First-principles data

1. bare Ru(0001) versus amorphous Si2N2O with 1.7 NH2, 3.4 OH and 3.4 NH per nm², initial uptake of bis(ethylcyclopentadienyl)ruthenium after the inhibitor aniline (100 Pa; a full layer wherever it stays), at 10 Pa precursor: transition-state theory on r2SCAN+rVV10 (no better than guessing on published processes) (remark: this method missed its lab check on sticking probabilities; first steps on ideal surfaces, not a film's selectivity; one patch of a glass that a learned potential made; the slab has a lower form; this approach missed its lab check on selectivity; uptake on Ru(0001) may be too high; uptake on Si2N2O may be too high) lg of the substrate-to-substrate uptake rate ratio, Ru(0001) divided by Si<sub>2</sub>N<sub>2</sub>O, T = 150 °C 23.9, lg of the substrate-to-substrate uptake rate ratio, Ru(0001) divided by Si<sub>2</sub>N<sub>2</sub>O, T = 250 °C 19.2, lg of the substrate-to-substrate uptake rate ratio, Ru(0001) divided by Si<sub>2</sub>N<sub>2</sub>O, T = 350 °C 16.1